Task: estimate the rev-vdW-DF2 result for Ru(C2H4)Cl3 on the (0001) surface of ruthenium (remark: this method missed its lab check; some starts fell apart, so it may be short-lived).
Answer: energy of formation from Ru(s), CH4(g), HCl(g) and H2(g) -1.96 eV